AM05 predicts that ZnCd4SeTe4 [Imm2, No. 44] has an electron band mass of 0.07 mₑ. In the lab, TaP2 (NbAs2 type, C2/m) shows a density of 8.41 g/cm³. DFT-r2SCAN gives tantalum diphosphide [P-1, No. 2] an a-axis lattice constant of 3.295 Å, a lattice constant b of 4.725 Å, a c of 6.798 Å, a density of 8.434 g/cm3, an avg. NN distance r_NN of 2.453 Å and an average nearest-neighbor distance around P (CN = 5) of 2.579 Å.